DFT results

Au$_2$AgCuO$_4$ (P2$_1$/m) by BEEF-vdW (remark: doubtful: it includes the strain energy of another functional's geometry) => energy of mixing from AgAuO2 and CuAuO2 in the P21/m structure 24.05 meV/atom